First-principles data

Within LAK with a full core hole on r2SCAN geometries, an O atom (of a hydroxyl; neighbours Zn at 2.21 Å (which has 4 O), In at 2.26 Å (6 O), In at 2.43 Å (6 O); H at 0.973 Å; 0.97 Å from the defect) at interstitial H (charge +1; as a hydroxyl; nearest metals Zn at 2.6 Å, In at 2.6 Å, In at 2.7 Å, Ga at 3.3 Å and Ga at 3.6 Å) in low-density non-crystalline InGaZnO4 (mass density 4.75 g/cm³) (broadening of 1 eV, energy axis shifted so the ZnO peak matches experiment) (remark: not checked against measurements; a learned potential made the glass; includes a lasting rearrangement of the glass) is found to have an absolute height of the 1st of 2 peaks in the oxygen K-edge absorption spectrum of 1.65 Mb and an oxygen K-edge photoabsorption cross section at peak 2 of 2 of 0.83 Mb.